According to r²SCAN, calcium titanium trioxide (CaTiO3) (R3c, #161) has a density of 3.98 g/cm³ and a cohesive energy of 6.50 eV/atom. Measurements on CaTiO3 (Pnma) find a density of 4 g/cm³.
According to r²SCAN, BiLaSe3 (Pnma, #62) has a density of 6.78 g/cm³, an energy above competing phases of 32 meV/atom and a cohesive energy of 4.12 eV/atom.
According to r²SCAN, MgNH (P4/nmm) has a density of 1.92 g/cm³, an energy above competing phases of 27 meV/atom and a cohesive energy of 3.66 eV/atom.
At the r²SCAN level, SrPd3Be2 (P6/mmm) shows a density of 7.50 g/cm³, a cohesive energy of 4.22 eV/atom and a states at Fermi level of 0.289 per eV per atom.
At the r²SCAN+rVV10 level, TlMgMoO5H (Pna21, #33) (ISPIN = 1) shows a density of 5.21 g/cm³ and a cohesive energy of 4.96 eV/atom.
At the r²SCAN level, Li5SrPt (P4/mmm) shows a density of 3.44 g/cm³, an energy above competing phases of 103 meV/atom, a cohesive energy of 2.39 eV/atom and a states at Fermi level of 0.39 per eV per atom.
According to r²SCAN, CuPd2LiH (P4/mmm, #123) has a density of 8.27 g/cm³, an energy above competing phases of 8 meV/atom, a cohesive energy of 3.49 eV/atom and a states at Fermi level of 0.26 per eV per atom.
At the r²SCAN+rVV10 level, Bi2Te3-type indium sesquitelluride shows a density of 6.57 g/cm³, an energy above competing phases of 43 meV/atom, a cohesive energy of 2.93 eV/atom and a states at Fermi level of 0.22 per eV per atom. In the lab, In2Te3 (F-43m) shows a cohesive energy of 2.72 eV per atom (heats of formation). In the lab, In2Te3 (sphalerite, F-43m) shows a density of 5.8 g/cm³ (high-temperature form).